Computed values

Compound	Case	Method	Remark	Result
luzonite-type Ga3AlAs4	O(As) center, an ordered alloy	G0W0@r²SCAN + r²SCAN relaxation energies	not converged with the cell's size; not checked against measurements	(+/-) charge transition level above the VBM 1.11 eV
periclase (magnesium monoxide)	Pt(Mg) center, charge 0, spin 1, about Oh symmetry, nucleus: Mg with 6 O at 2.02 to 2.11 Å, 4.25 Å from the atom with the most spin, mean of 6 alike	PBEsol on HSE06 geometries	-	C_Q(²⁵Mg) -2.91 MHz; site spin magnetisation (Voronoi-cell integration) 0.010 electrons